Simulation summary

formula  system  functional  remark  result
BH3* decomposition to BH2* and H* on the (111) face of rhodium carrying 1.3 acetylacetonate groups per square nanometer  1.57 nm² cell, acac: acetylacetonate  RPBE//rev-vdW-DF2  -  activation energy from the adsorbed reactant 0.04 eV
surface reaction CCHCHCC(CHC)CHO_ads → CCHCCHO_ads + CCHCHC_ads over Ru(10-15)  -  RPBE//rev-vdW-DF2  -  activation energy from the adsorbed reactant 0.53 eV
I loss from CH3I* to give CH3* and I* on Si-terminated C49-TiSi2(021) (a axis shortest, b axis longest)  -  r2SCAN+rVV10//rev-vdW-DF2  the same calculation in rev-vdW-DF2 missed its lab check  activation energy from the adsorbed reactant 0.63 eV; ETS relative to the gas-phase reactant 0.09 eV
decomposition of adsorbed Ni(cyclo[CCHCHCHCH])(CH2CHCH2) to adsorbed Ni(CH2CHCH2) and adsorbed cyclo[CCHCHCHCH] on the Al/Ni termination of NiAl(110)  -  r2SCAN+rVV10//rev-vdW-DF2  the same calculation in rev-vdW-DF2 missed its lab check  activation energy from the adsorbed reactant 0.81 eV
reaction SiCl3* → SiCl2* + Cl* on Si-terminated ZrSi2(021) (axes c < a < b)  -  r2SCAN+rVV10//rev-vdW-DF2  the same calculation in rev-vdW-DF2 missed its lab check; the barrier may be too low, as DFT didn't follow the whole path  activation energy from the adsorbed reactant 0.50 eV
splitting of chemisorbed CH3CH into adsorbed CH2CH and a hydrogen adatom on Si-terminated WSi2(112) with the tetragonal structure  -  r2SCAN+rVV10//rev-vdW-DF2  the same calculation in rev-vdW-DF2 missed its lab check; the surface itself rearranges  activation energy from the adsorbed reactant 1.15 eV
H-transfer step from adsorbed C2H4 to the W(110) surface, C2H4* → CH2CH* + H*  -  RPBE//rev-vdW-DF2  -  activation energy from the adsorbed reactant 0.34 eV; ETS relative to the gas-phase reactant -0.71 eV
surface reaction CH2C* → CHC* + H* on the Si-terminated MnP-type RhSi(011) surface (axes b < a < c)  -  RPBE//rev-vdW-DF2  -  activation energy from the adsorbed reactant 1.29 eV
CH3C* → CH2C* + H* on the Mo/Si-terminated (110) surface of tetragonal MoSi2  -  r2SCAN+rVV10//rev-vdW-DF2  the same calculation in rev-vdW-DF2 missed its lab check  activation energy from the adsorbed reactant 0.54 eV
decomposition of adsorbed CCN to adsorbed CN and adsorbed atomic carbon on Si-terminated NiSi2(111)  -  r2SCAN+rVV10//rev-vdW-DF2  the same calculation in rev-vdW-DF2 missed its lab check  activation energy from the adsorbed reactant 2.31 eV
the reaction cyclo[C(CH2CH3)(SiCl)CHCHCHCH]* → (EtCp)* + SiCl* on Ru/Si-terminated CsCl-type RuSi(110)  -  RPBE//rev-vdW-DF2  -  activation energy from the adsorbed reactant 0.61 eV
BH(ads) → B(ads) + H(ads) on Mo(110) at 8.0 nm⁻² O precoverage  A = 1.12 nm²  RPBE//rev-vdW-DF2  the barrier may be too high, as the path starts above the reactants' lowest state  activation energy from the adsorbed reactant 0.63 eV; reverse reaction barrier with respect to separately adsorbed products 0.41 eV; transition-state destabilisation relative to the clean surface, both energies referenced to the gas (positive = less stable) 0.72 eV